First-principles data

PBEsol predicts that migration of the N_O–Va_O pair in θ-Al2O3 (path: the lowest for long-range travel along one line, charge +1) (remark: a rival form or path lies close; not checked against measurements) has a lowest principal value of the saddle's elastic dipole less the ground state's orientation average (positive if it expands the crystal) of -21.1 eV, a middle principal value of the saddle's elastic dipole less the ground state's orientation average (positive if it expands the crystal) of 7.1 eV and a highest principal value of the saddle's elastic dipole less the ground state's orientation average (positive if it expands the crystal) of 10.8 eV.
r2SCAN gives an Mg atom dissolved interstitially in amorphous SiO2 (cell average, taking the minimum-energy configuration from each cell) (remark: not checked against measurements; a learned potential made the glass) a transition level above valence band (+2/0) of 3.44 eV.